Simulation summary

Task: estimate the HSE result for Ag2Zn2AlGaTe6 (P1).
Answer: length of lattice vector a 7.624 angstrom, b lattice parameter 7.625 angstrom, c-axis lattice parameter 7.685 angstrom, calculated density 5.523 g cm⁻³ and average nearest-neighbor distance ⟨dNN⟩ 2.646 angstrom

Task: estimate the GGA-PBEsol result for GaNbO4 (gallium niobate) (I-4).
Answer: length of lattice vector a 5.960 angstrom, c-axis lattice parameter 8.433 angstrom, calculated density 2.513 g cm⁻³, average nearest-neighbor distance ⟨dNN⟩ 1.822 angstrom, shortest bond length from O to its first coordination sphere 1.820 angstrom and maximum distance from O to its first-shell neighbors 1.832 angstrom

Task: estimate the r²SCAN result for Pb4CGe3 (P-4m2) (-1.5% (001) biaxial strain).
Answer: length of lattice vector a 4.228 angstrom, c-axis lattice parameter 12.52 angstrom, calculated density 7.856 g cm⁻³, average nearest-neighbor distance ⟨dNN⟩ 2.594 angstrom, shortest bond length from C to its first coordination sphere 2.433 angstrom and maximum distance from C to its first-shell neighbors 2.433 angstrom

Task: estimate the r²SCAN result for Mg2NiCu (Fm-3m).
Answer: length of lattice vector a 6.133 angstrom, calculated density 4.919 g cm⁻³ and average nearest-neighbor distance ⟨dNN⟩ 2.656 angstrom

Q: What does r²SCAN give for HgPb2I2Cl2 (Cm) (remark: doubtful: two programs disagree under PBEsol)?
A: The length of lattice vector a is 16.65 angstrom.

Q: What does r²SCAN give for BaPtAu4 (Cmmm) (under 4 GPa)?
A: The length of lattice vector a is 5.705 angstrom, the b lattice parameter is 9.754 angstrom, the c-axis lattice parameter is 4.480 angstrom, the calculated density is 14.92 g cm⁻³, the average nearest-neighbor distance ⟨dNN⟩ is 2.838 angstrom and the shortest bond length from Au to its first coordination sphere is 2.728 angstrom.

Task: estimate the r²SCAN result for PtRuNi2Si2 (P4mm).
Answer: length of lattice vector a 3.500 angstrom, c-axis lattice parameter 6.030 angstrom, calculated density 10.56 g cm⁻³, average nearest-neighbor distance ⟨dNN⟩ 2.325 angstrom and avg. distance from Pt to its 13 NNs 2.752 angstrom

Task: estimate the HSE06+D3 result for HOF (P212121) (under 2 GPa).
Answer: length of lattice vector a 3.956 angstrom, b lattice parameter 4.738 angstrom, c-axis lattice parameter 5.675 angstrom, calculated density 2.248 g cm⁻³, average nearest-neighbor distance ⟨dNN⟩ 1.134 angstrom and shortest bond length from O to its first coordination sphere 0.993 angstrom

Task: estimate the rVV10 result for TiSnSSe3 (Cm).
Answer: length of lattice vector a 6.473 angstrom, b lattice parameter 3.735 angstrom, c-axis lattice parameter 12.05 angstrom, calculated density 4.965 g cm⁻³, average nearest-neighbor distance ⟨dNN⟩ 2.605 angstrom and avg. distance from Ti to its 6 NNs 2.571 angstrom

Q: What does r²SCAN+D3(BJ) give for CaOBr (C2/m)?
A: The length of lattice vector a is 6.294 angstrom, the b lattice parameter is 4.433 angstrom, the c-axis lattice parameter is 9.264 angstrom, the calculated density is 3.513 g cm⁻³, the average nearest-neighbor distance ⟨dNN⟩ is 2.240 angstrom and the avg. distance from Br to its 3 NNs is 2.861 angstrom.

Task: estimate the r²SCAN result for Al6N5P (P31m) (+2.4% biaxial strain in the (0001) plane).
Answer: length of lattice vector a 5.731 angstrom, c-axis lattice parameter 5.092 angstrom, calculated density 3.015 g cm⁻³, average nearest-neighbor distance ⟨dNN⟩ 1.946 angstrom, shortest bond length from Al to its first coordination sphere 1.895 angstrom and maximum distance from Al to its first-shell neighbors 2.037 angstrom

Task: estimate the r²SCAN result for HfSnO4 (Cmmm).
Answer: length of lattice vector a 6.779 angstrom, b lattice parameter 6.831 angstrom, c-axis lattice parameter 3.201 angstrom, calculated density 8.091 g cm⁻³ and average nearest-neighbor distance ⟨dNN⟩ 2.070 angstrom

Task: estimate the r²SCAN result for Cu2CdSnS2Te2 (Fmm2).
Answer: length of lattice vector a 8.353 angstrom, b lattice parameter 8.376 angstrom, c-axis lattice parameter 11.65 angstrom, calculated density 5.522 g cm⁻³, average nearest-neighbor distance ⟨dNN⟩ 2.451 angstrom and shortest bond length from Sn to its first coordination sphere 2.495 angstrom

Task: estimate the r²SCAN result for SrZnO2 (strontium zinc oxide) (R-3m) (-2% (10-10) biaxial strain).
Answer: length of lattice vector a 3.855 angstrom, c-axis lattice parameter 17.53 angstrom, calculated density 4.177 g cm⁻³, average nearest-neighbor distance ⟨dNN⟩ 1.922 angstrom, shortest bond length from Sr to its first coordination sphere 2.493 angstrom and maximum distance from Sr to its first-shell neighbors 2.526 angstrom

Task: estimate the r²SCAN result for VRu (P4/nmm).
Answer: length of lattice vector a 2.940 angstrom, c-axis lattice parameter 6.212 angstrom, calculated density 9.402 g cm⁻³ and average nearest-neighbor distance ⟨dNN⟩ 2.482 angstrom

Task: estimate the r²SCAN result for Ba2Ag2S2Se (C2/m).
Answer: length of lattice vector a 14.89 angstrom, b lattice parameter 4.462 angstrom, c-axis lattice parameter 6.312 angstrom, calculated density 5.259 g cm⁻³, average nearest-neighbor distance ⟨dNN⟩ 2.733 angstrom and conventional unit-cell parameter β 107.5 °

Q: What does r²SCAN give for Nb2Pd (Fmmm) (-0.5% (100) biaxial strain)?
A: The length of lattice vector a is 3.619 angstrom, the b lattice parameter is 4.277 angstrom, the c-axis lattice parameter is 12.98 angstrom, the calculated density is 9.663 g cm⁻³, the average nearest-neighbor distance ⟨dNN⟩ is 2.779 angstrom and the shortest bond length from Nb to its first coordination sphere is 2.779 angstrom.

Q: What does HSE give for Fr2Mn2BrCl5 (Amm2) (+0.8% uniaxial strain along [100]) (remark: not the ground state)?
A: The length of lattice vector a is 6.436 angstrom, the b lattice parameter is 7.599 angstrom, the c-axis lattice parameter is 13.12 angstrom, the calculated density is 4.207 g cm⁻³, the average nearest-neighbor distance ⟨dNN⟩ is 2.809 angstrom and the shortest bond length from Br to its first coordination sphere is 2.723 angstrom.

Task: estimate the HSE06+D3 result for 2H-chromium disulfide (P63/mmc).
Answer: length of lattice vector a 2.978 angstrom, c-axis lattice parameter 12.52 angstrom, calculated density 4.009 g cm⁻³, average nearest-neighbor distance ⟨dNN⟩ 2.247 angstrom, shortest bond length from S to its first coordination sphere 2.247 angstrom and maximum distance from S to its first-shell neighbors 2.247 angstrom

Q: What does HSE give for Ba3CaSe4 (Cmmm)?
A: The length of lattice vector a is 9.163 angstrom, the b lattice parameter is 12.95 angstrom, the c-axis lattice parameter is 4.580 angstrom, the calculated density is 4.693 g cm⁻³, the average nearest-neighbor distance ⟨dNN⟩ is 3.184 angstrom and the avg. distance from Ba to its 6 NNs is 3.276 angstrom.

Task: estimate the r²SCAN result for ScAg3As2O8 (C2/m).
Answer: length of lattice vector a 9.065 angstrom, b lattice parameter 5.735 angstrom, c-axis lattice parameter 7.209 angstrom, calculated density 5.743 g cm⁻³, average nearest-neighbor distance ⟨dNN⟩ 1.837 angstrom and conventional unit-cell parameter β 94.27 °

Task: estimate the r²SCAN result for RbLaF4 (P4/mmm).
Answer: length of lattice vector a 4.092 angstrom, c-axis lattice parameter 6.536 angstrom, calculated density 4.558 g cm⁻³ and average nearest-neighbor distance ⟨dNN⟩ 2.504 angstrom

Task: estimate the r²SCAN result for GaAl4P3As2 (R3m).
Answer: length of lattice vector a 3.929 angstrom, c-axis lattice parameter 48.09 angstrom, calculated density 3.258 g cm⁻³ and average nearest-neighbor distance ⟨dNN⟩ 2.392 angstrom

Q: What does r²SCAN give for KSnH (P21/m)?
A: The length of lattice vector a is 5.432 angstrom, the b lattice parameter is 4.618 angstrom, the c-axis lattice parameter is 7.128 angstrom, the calculated density is 3.186 g cm⁻³, the average nearest-neighbor distance ⟨dNN⟩ is 2.107 angstrom and the conventional unit-cell parameter β is 112.2 °.